Computed values

Q: What does PBEsol give for trigonal CNb2 [P-3m1, trigonal] (remark: doubtful)?
A: The Drude plasma energy (along c) is 3.208 eV.

Q: What does PBE give for fct iron platinum (at 5 GPa)?
A: The Drude plasma energy (along c) is 6.054 eV, the resistivity times mean free path, ρλ (mean over directions) is 7.696 10⁻¹⁶ Ω m², the resistivity times mean free path, ρλ (in the basal plane) is 6.820 10⁻¹⁶ Ω m² and the resistivity times mean free path, ρλ (along c) is 10.36 10⁻¹⁶ Ω m².

Q: What does PBE give for tetragonal CrNbCN [P4/mmm, tetragonal] (remark: not the ground state)?
A: The Drude plasma energy (along c) is 5.535 eV, the resistivity times mean free path, ρλ (mean over directions) is 9.786 10⁻¹⁶ Ω m², the resistivity times mean free path, ρλ (in the basal plane) is 9.388 10⁻¹⁶ Ω m² and the resistivity times mean free path, ρλ (along c) is 10.69 10⁻¹⁶ Ω m².

Q: What does PBE+D3(BJ) give for 1T-TiTe2 [P-3m1] (remark: doubtful)?
A: The Drude plasma energy (along c) is 2.285 eV.

Q: What does PBE give for rhombohedral PtRhCo2 [R-3m, rhombohedral]?
A: The Drude plasma energy (along c) is 4.808 eV, the resistivity times mean free path, ρλ (mean over directions) is 5.789 10⁻¹⁶ Ω m², the resistivity times mean free path, ρλ (in the basal plane) is 4.930 10⁻¹⁶ Ω m² and the resistivity times mean free path, ρλ (along c) is 8.883 10⁻¹⁶ Ω m².

Task: estimate the PBEsol result for hexagonal RuCo2Ni [P-6m2, hexagonal].
Answer: Drude plasma energy (along c) 5.111 eV, resistivity times mean free path, ρλ (mean over directions) 5.996 10⁻¹⁶ Ω m², resistivity times mean free path, ρλ (in the basal plane) 5.677 10⁻¹⁶ Ω m² and resistivity times mean free path, ρλ (along c) 6.756 10⁻¹⁶ Ω m²